Calculated properties

## P_Si at the coincidence-site-lattice interface between Si-terminated NiSi2(111) and Ti-terminated TiN(111), substituting for Si 1.0 Å from the interface plane, one solute atom per 0.88 nm², matched at 7:12 surface cells, rotated by 10.9°, TiN strained by -2.8% and -2.8%
r²SCAN results
remark: not checked against measurements; an idealized interface, with no sites tried inside the TiN
segregation energy E_seg (zero: solute substituting in bulk NiSi2, negative: bound): -0.47 eV

## SiCl3F on Co/Si-terminated CoSi2(110)
rev-vdW-DF2 results
F–Si bond distance in the adsorbate: 1.59 Å
Si–Cl bond distance in the adsorbate: 2.03 Å